Calculated properties

Compound & Functional & Remark & Result \\
\hline
tetragonal CuAlSe$_2$(101)/rhombohedral YOF(0001) stack & r2SCAN+rVV10 & - & W$_{sep}$ 0.511 J/m²; minimum distance across the interface d$_{min}$ 1.73 Å; interface dipole Δ 1.61 eV \\
fcc Ag(110)/cubic Bi$_4$Si$_3$O$_{12}$(110) stack & r2SCAN+rVV10 & this method failed a lab check: work of separation & W$_{sep}$ 0.745 J/m² \\
P42/m PdS(001) on Fm-3m MgO(100) & r2SCAN+rVV10 & - & W$_{sep}$ 0.757 J/m²; minimum distance across the interface d$_{min}$ 2.21 Å; interface dipole Δ 1.24 eV \\
I4/mmm TaNi2(110) on Pm-3m HoTl(110), fit 4 & r2SCAN+rVV10 & - & W$_{sep}$ 2.95 J/m²; minimum distance across the interface d$_{min}$ 2.62 Å; work function difference (TaNi$_2$ minus HoTl) 1.01 eV \\
rhombohedral MoS$_2$(0001)/tetragonal CuInS$_2$(101) stack & r2SCAN+rVV10 & - & W$_{sep}$ 0.257 J/m²; minimum distance across the interface d$_{min}$ 2.30 Å; interface dipole Δ -0.211 eV \\
Im-3m Nb(110) on Pnma GdScO3(001) & r2SCAN+rVV10 & this method failed a lab check: work of separation & W$_{sep}$ 2.26 J/m² \\
fcc Pt(111)/CsCl-type PrCd(111) stack & r2SCAN+rVV10 & - & W$_{sep}$ 3.90 J/m²; minimum distance across the interface d$_{min}$ 2.79 Å; work function difference (Pt minus PrCd) 3.22 eV \\
α-Li$_3$N(10-10)/cubic Li$_2$S(111) stack & r2SCAN+rVV10 & - & W$_{sep}$ 0.716 J/m²; minimum distance across the interface d$_{min}$ 2.06 Å; interface dipole Δ -0.0666 eV \\
orthorhombic YSi(010)/tetragonal Ag$_4$SiO$_4$(101) stack & r2SCAN+rVV10 & this method failed a lab check: work of separation & W$_{sep}$ 3.28 J/m² \\
hexagonal InGaO$_3$(0001)/cubic CaO(100) stack, fit 2 & r2SCAN+rVV10 & - & W$_{sep}$ 1.07 J/m²; minimum distance across the interface d$_{min}$ 1.88 Å; interface dipole Δ 0.887 eV \\
MoSi2-type OsAl$_2$(101)/tetragonal Si$_3$Ge(112) [diamond structure (110)] stack & r2SCAN+rVV10 & - & W$_{sep}$ 2.83 J/m²; minimum distance across the interface d$_{min}$ 2.39 Å; interface dipole Δ -0.473 eV \\
rock-salt ErAs(100)/cubic CdSe(100) stack, fit 2 & r2SCAN+rVV10 & this method failed a lab check: work of separation & W$_{sep}$ 0.619 J/m² \\